Simulation summary

When MnFe<sub>2</sub>Ga (space group P4/mmm) is calculated with DFT-PBEsol (remark: not the ground state), the theoretical band gap is 0.00 eV.